Computed values

Task: estimate the r2SCAN+rVV10 result for (cyclopentadienyl)tris(dimethylamido)hafnium adsorbed on a full inhibitor layer of 1,2,4-triazole (bound by triazole → C2H3N3*; 2.7 per nm²) on bare tungsten(110) (1.48 nm² periodic slab model).
Answer: shortest distance from the molecule's N to an inhibitor's H 2.30 Å, height of the precursor's Hf above the undisturbed layer's top heavy atom 3.3 Å and net Bader charge of the adsorbed molecule -0.01 e